Computed values

monoclinic VNbO₄ [C2/m], (001) slab, 6.2 Å film / PBEsol / surface energy 0.81 J m-2
hexagonal MgYAl [P6₃/mmc], (10-10) slab, 4.4 Å film / PBEsol / surface energy 1.45 J m-2
tetragonal TiCu₈ [I4/mmm], (110) slab, 10.9 Å film / HSE06 (remark: doubtful: it includes the strain energy of another functional's geometry) / surface energy 1.24 J m-2
tetragonal MnFeHfSi₂ [I-4m2], (100) slab, 5.5 Å film / PBEsol / surface energy 2.74 J m-2
hexagonal CaAg₂In [P6₃/mmc], (10-10) slab, 8.2 Å film / SevenNet-l3i5 (machine-learned potential) / surface energy 0.71 J m-2
monoclinic Ba₂CoN₂ [C2/m], (010) slab, 11.2 Å film / r2SCAN / surface energy 0.49 J m-2
NiAs-type AlP [P6₃/mmc], (10-10) slab, 15.5 Å film / HSE12 (remark: doubtful: it includes the strain energy of another functional's geometry) / surface energy 1.22 J m-2
rhombohedral NaRhSe₂ [R-3m], (11-20) slab, 7.6 Å film / PET-OMat-S (machine-learned potential) / surface energy 0.70 J m-2
orthorhombic VMo₃ [Immm], (010) slab, 6.5 Å film / PET-MAD-S 1.6 (machine-learned potential) / surface energy 3.00 J m-2
tetragonal La₉Ga₄ [I4/m], (101) slab, 9.3 Å film / BEEF-vdW (remark: doubtful: it includes the strain energy of another functional's geometry) / surface energy 0.89 J m-2
tetragonal Ta₃W₂Mo [P4/mmm], (110) slab, 6.8 Å film / SCAN+rVV10 (remark: doubtful: it includes the strain energy of another functional's geometry) / surface energy 3.36 J m-2
cubic Rh₃Ga [Pm-3m], (111) slab, 13.1 Å film / r2SCAN+SOC (remark: doubtful: it includes the strain energy of another functional's geometry) / surface energy 1.64 J m-2
trigonal Ca₃Mg₄Y₂ [P-3m1], (11-20) slab, 11.0 Å film / r2SCAN / surface energy 0.76 J m-2
orthorhombic Ru₂Co₃ [Immm], (110) slab, 8.4 Å film / LDA (remark: doubtful: it includes the strain energy of another functional's geometry) / surface energy 2.64 J m-2
orthorhombic TiIr₅ [Cmmm], (100) slab, 7.6 Å film / rev-vdW-DF2 (remark: doubtful: it includes the strain energy of another functional's geometry) / surface energy 3.37 J m-2
SrAg2Zn [R3m], (11-20) surface, 4.5 Å film / MS-B86bl (remark: doubtful: it includes the strain energy of another functional's geometry) / surface energy 0.65 J m-2
tetragonal Ir₃Zn [I4/mmm], (100) slab, 7.6 Å film / PBEsol / surface energy 2.77 J m-2
rhombohedral Pt₂PdGe₄ [R-3m], (11-20) slab, 9.9 Å film / AM05 (remark: doubtful: it includes the strain energy of another functional's geometry) / surface energy 1.06 J m-2
tetragonal CaPd₄Sn₂ [I4/mcm], (101) slab, 11.6 Å film / r2SCAN / surface energy 1.17 J m-2
Y2Pd6B [R-3m], (10-11) surface, 9.7 Å film / r2SCAN+SOC (remark: doubtful: it includes the strain energy of another functional's geometry) / surface energy 1.29 J m-2
tetragonal Sc₄O₅ [I4/m], (001) slab, 8.6 Å film / PBEsol / surface energy 0.99 J m-2
hexagonal TaIrCo [P6₃/mmc], (10-10) slab, 3.7 Å film / PBEsol / surface energy 2.75 J m-2
monoclinic Zr₃FeCu [C2/m], (100) slab, 15.7 Å film / PET-OMat-S (machine-learned potential) (remark: doubtful) / surface energy 1.44 J m-2
trigonal Cs₃Cl₂Br [P-3m1], (11-20) slab, 9.9 Å film / PBEsol / surface energy 0.19 J m-2